First-principles data

| Compound | Space group | System | Theory | Result |
|---|---|---|---|---|
| wurtzite gallium nitride | - | pair made of In on the Ga site and Mn on the Ga site (InGa–MnGa), charge -1, spin 5/2, about Cs symmetry, nucleus: Ga with 4 N at 1.90 to 1.96 Å, 3.18 Å from the atom with the most spin, mean of 2 alike | HSE | ⁶⁹Ga quadrupolar coupling constant CQ -13.2 MHz; quadrupole asymmetry parameter 0.24; net spin within the atom's Voronoi cell 0.010 electrons; atomic s spin population ρs (PAW sphere) 0.002 electrons; local p-channel spin population (PAW-sphere projection) 0.003 electrons; atomic d spin population ρd (PAW sphere) 0.003 electrons |
| beta-gallium oxide | No. 12 | pair made of Be on the Ga site and Sn on the Ga site (BeGa–SnGa), charge +1, spin 1/2, on the Ga site with 4 O at a mean 1.84 Å and the Ga site with 6 O at a mean 2.00 Å, about Cs symmetry, nucleus: Ga with 4 O at 1.83 to 1.88 Å, 3.36 Å from the atom with the most spin, mean of 2 alike | DD-PBE0 on HSE06 geometries | ⁶⁹Ga quadrupolar coupling constant CQ 21.3 MHz; net spin within the atom's Voronoi cell 0.000 electrons |